crystal  space group  case  functional  remark  result
Al$_{2}$Ga$_{3}$InP$_{6}$  C2, No. 5  -  MACE-MPA-0 (machine-learned potential)  without LO-TO splitting  highest optical phonon frequency at Γ 417 1/cm
MoNb$_{5}$  Cmmm, No. 65  -  r2SCAN meta-GGA  -  volume per atom 18 A^3/atom
Pb$_{4}$AsSbBr$_{2}$  P2/m, No. 10  -  HSE12  -  calculated highest occupied to lowest unoccupied eigenvalue gap 0.065 eV
SrHN  I4mm  -  PET-MAD-S 1.6+D3(BJ) (machine-learned potential)  without LO-TO splitting  highest optical phonon frequency at Γ 3289 1/cm
BeSr$_{3}$N$_{2}$O  P4/mmm, No. 123  (110) facet, 10.6 Å thick layer  HSE06 hybrid DFT  -  conduction band minimum below the vacuum level 1.5 eV
PtRh$_{3}$V$_{2}$  Cmmm, No. 65  -  AM05  -  N(E) within ~0.4 eV of E$_{F}$ 0.970 states/eV per atom
AgMn$_{2}$Hf$_{3}$  P4/mmm, No. 123  (110) facet, 4.4 Å thick layer  PBEsol+SOC  -  calculated band gap 0.0 eV
CmAs  -  (001) film, about 12 Å thick, with Sn for the outermost Cm  PBEsol+SOC  -  net magnetization 1.6 μ_B/atom